Simulation summary

r2SCAN meta-GGA run on aluminum grain-boundary diffusion along the CSL Σ5 (310)[001] symmetric tilt boundary in face-centred cubic copper (remark: this method missed its lab check) finished: segregation energy from its most stable site in bulk Cu (negative if bound) = -0.19 eV